Calculated properties

formula; system; theory; remark; result
reaction SiH2Cl2* → SiH2Cl* + Cl* on Si-terminated TaSi2(10-12) precovered with 7.9 CH3O per nm²; 1.53 nm² cell; rev-vdW-DF2; "the layer has a lower arrangement that the search missed; the saddle has no imaginary mode on a rigid slab; the surface itself rearranges; counts from the reactant's rearranged layer; the top may be too high, as its layer is in a higher form than the reactant's; the search may have missed a lower arrangement of the layer; may include a further rebuilding of the surface; a lower path, on which other bonds change too, may exist; the barrier may be too low, as DFT didn't follow the whole path"; "breaking Cl-Si bond distance at the TS 3.01 Å; net Bader charge on the adsorbate in the activated complex -1.14 e; ZPE correction to the forward barrier -0.04 eV"
reaction SiCl4* → SiCl3* + Cl* on Si-terminated NbSi2(10-12) precovered with 3.9 CH3O per nm²; 1.53 nm² cell; rev-vdW-DF2; -; "breaking Cl-Si bond distance at the TS 2.11 Å; abs(ν_imag) at the TS, rigid slab 80 cm⁻¹; net Bader charge on the adsorbate in the activated complex -0.36 e; ZPE correction to the forward barrier -0.02 eV"